First-principles data

compound; system; theory; electronic DOS in a window of about ±0.2 eV centered on the Fermi energy [states/eV per atom]
Sn; slab model of the (110) surface, ~8 Å thick; BLYP; 0.528